- Al<sub>2</sub>O<sub>3</sub> (amorphous, 7.2 surface OH per nm²), I atom (in I3Si; bonded to Si; one of 3 alike) of reacted SiI4 (split into I3Si (on O) and I (with no bond to the surface)), coverage 0.90 per nm²: r²SCAN ΔSCF on r²SCAN+rVV10 geometries (remark: not checked against measurements; one small patch, and a learned potential made the glass; the surface is metastable, as it has a lower form; other products may be lower) ΔBE(I 3d5/2) vs. I bonded to Si in SiI<sub>4</sub>(g) -1.17 eV, ΔBE_initial(I 3d5/2) vs. I bonded to Si in SiI<sub>4</sub>(g) -0.46 eV, final-state contribution to the I 3d5/2 core-level shift relative to I bonded to Si in gas-phase SiI<sub>4</sub> -0.71 eV